Task: estimate the harmonic transition-state theory on RPBE//rev-vdW-DF2 result for the reaction SiH2Cl2* → SiH2Cl* + Cl* on Si-terminated NiSi2(111) (remark: the reactant is unbound in this method, so this means little).
Answer: log10 of the forward rate constant in s⁻¹ (200 °C) 3.4, log10 of the forward rate constant in s⁻¹ (300 °C) 4.9 and log10 of the forward rate constant in s⁻¹ (400 °C) 6.0